First-principles data

When Pd$_2$PtGa$_2$ in Cmc2$_1$ is calculated with r²SCAN, the interband ε2 (0.5 eV) is 70, the interband ε2 (0.75 eV) is 49, the interband ε2 (1 eV) is 25, the interband ε2 (1.25 eV) is 24, the interband ε2 (1.5 eV) is 25 and the interband ε2 (2 eV) is 17.
When Ca3IrN3 in P63/m is calculated with r²SCAN, the interband ε2 (0.5 eV) is 3.0, the interband ε2 (0.75 eV) is 2.0, the interband ε2 (1 eV) is 7.0, the interband ε2 (1.25 eV) is 8.3, the interband ε2 (1.5 eV) is 6.0 and the interband ε2 (2 eV) is 3.2.
When Mg5Rh6Al in Immm is calculated with r²SCAN, the interband ε2 (0.5 eV) is 43, the interband ε2 (0.75 eV) is 21, the interband ε2 (1 eV) is 13, the interband ε2 (1.25 eV) is 7.9, the interband ε2 (1.5 eV) is 8.9 and the interband ε2 (2 eV) is 13.
When Hf2RhIrGe2 in Pmc21 is calculated with r²SCAN, the interband ε2 (3 eV) is 17 and the interband ε2 (5 eV) is 10.
We ran r2SCAN+rVV10 on Li3Ba2CdBi4 in P-4m2 and found that its interband ε2 (3 eV) is 16 and its interband ε2 (5 eV) is 5.7.
When AlB2-type GdSi$_2$ is calculated with r²SCAN, the interband ε2 (3 eV) is 11 and the interband ε2 (5 eV) is 8.7.
We ran r²SCAN on La$_2$RhIn in Cmcm and found that its interband ε2 (0.5 eV) is 60, its interband ε2 (0.75 eV) is 42, its interband ε2 (1 eV) is 31, its interband ε2 (1.25 eV) is 22, its interband ε2 (1.5 eV) is 17 and its interband ε2 (2 eV) is 16.
When Y$_2$RhIrIn$_4$ in Amm2 is calculated with r²SCAN, the interband ε2 (0.5 eV) is 45, the interband ε2 (0.75 eV) is 33, the interband ε2 (1 eV) is 27, the interband ε2 (1.25 eV) is 21, the interband ε2 (1.5 eV) is 20 and the interband ε2 (2 eV) is 16.
We ran r²SCAN on Au$_3$InSn in P2$_1$/m and found that its interband ε2 (0.5 eV) is 118, its interband ε2 (0.75 eV) is 81, its interband ε2 (1 eV) is 52, its interband ε2 (1.25 eV) is 37, its interband ε2 (1.5 eV) is 28 and its interband ε2 (2 eV) is 18.
We ran r2SCAN+rVV10 on Bi$_3$AuSe$_2$ in P$\bar{3}$m1 and found that its interband ε2 (3 eV) is 13 and its interband ε2 (5 eV) is 3.7.
When ordered ZrAsTe$_{0.5}$S$_{0.5}$ in Imm2 is calculated with r²SCAN, the interband ε2 (3 eV) is 12 and the interband ε2 (5 eV) is 13.
When MgFeGa in P4/nmm is calculated with r²SCAN, the interband ε2 (0.5 eV) is 64, the interband ε2 (0.75 eV) is 43, the interband ε2 (1 eV) is 24, the interband ε2 (1.25 eV) is 22, the interband ε2 (1.5 eV) is 18 and the interband ε2 (2 eV) is 15.
When Zr$_3$ZnN in Pm$\bar{3}$m is calculated with r²SCAN, the interband ε2 (0.5 eV) is 15, the interband ε2 (0.75 eV) is 30, the interband ε2 (1 eV) is 27, the interband ε2 (1.25 eV) is 25, the interband ε2 (1.5 eV) is 20 and the interband ε2 (2 eV) is 25.
We ran r²SCAN on Pd$_6$PtAg$_5$ in Immm and found that its interband ε2 (3 eV) is 9.9 and its interband ε2 (5 eV) is 4.7.
We ran r²SCAN on TaNb$_2$Ir in P4$_2$/mmc and found that its interband ε2 (0.5 eV) is 75, its interband ε2 (0.75 eV) is 71, its interband ε2 (1 eV) is 61, its interband ε2 (1.25 eV) is 42, its interband ε2 (1.5 eV) is 42 and its interband ε2 (2 eV) is 37.
When AcPd$_2$Al$_3$ in P6/mmm is calculated with r²SCAN, the interband ε2 (3 eV) is 9.8 and the interband ε2 (5 eV) is 7.5.